Calculated properties

Within DFT-PBE, the (110) surface of AlFe [Pm-3m] (10.1 Å film) is found to have a work function of 4.56 eV.